Computed values

r²SCAN gives hexagonal ZrC (P63/mmc) a magnetic moment per atom of 0.00 Bohr magnetons per atom.